DFT results

## Rb$_{2}$TiSb$_{2}$Se$_{6}$ [C2/m, monoclinic]
HSE results
calculated band gap: 1.03 eV